Mo(CO)6* → Mo(CO)5* + CO* on Mo(321) by harmonic transition-state theory on rev-vdW-DF2 (remark: this method missed its lab check on barriers; no saddle, as the path falls straight to the products) → log10 k_fwd (s⁻¹) at 200 °C 9.1, log10 k_fwd (s⁻¹) at 300 °C 9.8, log10 k_fwd (s⁻¹) at 400 °C 10.3, 300 °C reverse rate constant per site at unit coverages, log10(k/s⁻¹) -0.1, log10 of the reactive sticking coefficient at 300 °C 0.0